Computed values

crystal  space group  system  theory  nearest-neighbour Ag–N distance, charge state +4 [Å]  displacement of Ag from the lattice site in charge state +4 [Å]  nearest-neighbour Ag–N distance, charge state +3 [Å]  displacement of Ag from the lattice site in charge state +3 [Å]  nearest-neighbour Ag–N distance, charge state 0 [Å]  displacement of Ag from the lattice site in charge state 0 [Å]
Al3N4Y  No. 8  Ag_Al, ordered-alloy cell, site 2a, N coordination number 4, mean interatomic distance to these N atoms 1.96 Å  hybrid DFT (HSE06)  2.18  1.04  2.19  0.96  2.27  0.18